{"formula": "V₃GeSe₈", "case": "nanosheet", "xc": "revPBE", "calculated E_g [eV]": 0.00}